Task: estimate the HSE06 ΔSCF on r2SCAN+rVV10 geometries result for a surface O atom (bonded to Si, and to C of the adsorbate; 2.2 Å below the adsorbate-free surface's top heavy atom) beside reacted benzaldehyde (inserted into a surface Si-O bond) on a-SiO$_{2}$ (4.1 OH/nm²) (at a coverage of 0.69/nm²) (remark: its lab check passed, but had no case like this; one small patch, and a learned potential made the glass; the surface is metastable, as it has a lower form; other products may be lower).
Answer: O 1s core-electron binding energy (CEBE) from the adsorbate-free substrate's vacuum level on a scale anchored to one measured line 538.11 eV and O 1s binding energy shift relative to the substrate peak -0.06 eV